Simulation summary

According to r2SCAN+rVV10 shifted to the HSE06 gap, TlAgCa2Br6 in No. 146 has a refractive index in the long-wavelength limit of 1.91, a high-frequency dielectric constant of 3.64, an index of refraction at 589 nm of 1.96, a zero-frequency electronic birefringence Δn(0) of 0.028, a birefringence at 589 nm of 0.031 and an Abbe no. of 25.